DFT results

r²SCAN+rVV10 gives RhNb5Te12 [C2/m] a magnetisation μ_0M of 0.025 T and a Fermi-level spin polarization of 8 %.

r2SCAN meta-GGA gives Ti4Mo5 intermetallic [C2/m, No. 12] a ΔH_f of -0.12 eV atom⁻¹.